First-principles data

## TaNbMo2Co12 (P-6m2), +0.5% biaxial strain in the (0001) plane
GGA-PBE results
net magnetic moment: 0.26 μB/atom

## SnZnO2 (I4mm, No. 107)
GGA-PBE results
formation energy: -1.29 eV/atom

## NbTa3C4 (Pm-3m, No. 221)
r²SCAN+D3(BJ)+SOC results
volume: 11.0 Å³/atom

## ScKSTe (R3m, No. 160), +1.5% uniaxial strain along [11-20]
GGA-PBE results
volume: 28.0 Å³/atom

## Ti2N2O (Cmc21, No. 36), -1% biaxial strain in the (100) plane
GGA-PBEsol results
volume: 16.1 Å³/atom

## Zr3Si3N8 (R3, No. 146), -3% biaxial strain in the (0001) plane
TPSS results
theoretical band gap: 2.74 eV

## Nb2Ti7 (P-6m2, No. 187)
GGA-PBEsol results
theoretical band gap: 0.00 eV

## NaSr2LaTi4O12 (P-42m)
HSE03 results
theoretical smallest direct gap: 3.046 eV

## Mg10GeBi (C2, No. 5), at 3 GPa
GGA-PBE results
density of states within about 0.4 eV of the Fermi level: 0.429 states/eV per atom

## ZrCs4GeCl12 (R-3m, No. 166)
GGA-PBEsol results
shear modulus (Hill average): 5.96 GPa
Young's modulus (Hill average): 15.17 GPa
elastic constant C11: 19.88 GPa
elastic constant C12: 7.26 GPa
elastic constant C13: 6.41 GPa

## HfSnS4 (P3m1)
rev-vdW-DF2 results
bulk modulus: 36 GPa

## NbVLi2O6 (R-3, No. 148)
TPSS results
remark: doubtful
hole mass (harmonic mean over directions): 0.871 m_e

## InNbO4 (indium niobate) (I41md, No. 109), at 15 GPa
GGA-PBEsol results
enthalpy relative to the Cmmm structure: 23.51 meV/atom

## MoGeSi (I4mm)
GGA-PBE results
density of states within about 0.2 eV of the Fermi level: 0.121 states/eV per atom

## Ta2O5 (tantalum pentoxide) (Cm, No. 8), +4.5% shear strain between [100] and [010]
r²SCAN results
mean distance to the nearest neighbour: 1.932 Å
shortest distance from O to its first shell of neighbours: 1.864 Å

## Al2SeS (R3m)
LDA results
hole mass (harmonic mean over directions): 0.463 m_e